Hf4IrRu3, slab cut parallel to the (100) plane, about 11 Å thick ({110} on the underlying cubic axes); r²SCAN; mean density of states in a window of roughly ±0.2 eV centred on EF 0.478 states/eV per atom
AgPt4 (space group R-3m), (10-11) facet, 9.5 Å film; vdW-DF-C09; mean density of states in a window of roughly ±0.2 eV centred on EF 1.374 states/eV per atom